Crystal & Symmetry & Functional & Theoretical electronic band gap [eV] \\
\hline
GST124 (GeSb2Te4) & R3m & HSE12+SOC & 0.00 \\